Simulation summary

According to DFT-LDA, vacancy-ordered double perovskite Cs2TeCl6 (Fm-3m) (-1% biaxial strain in the (001) plane) (remark: doubtful) has a hole effective mass (harmonic mean over directions) of 2.064 m₀.